Simulation summary

symmetric Σ9 (221)[1-10] tilt boundary with Si-for-Al substitution in NiAl (CsCl prototype), 4.06 solute atoms per nm²; r2SCAN meta-GGA (remark: a lower structure may exist); d_min(Si-Ni) 2.24 Å; d_min(Si-Al) 2.59 Å; Bader charge of the Si solute -0.14 e; change in grain boundary normal expansion with respect to the clean boundary -0.05 Å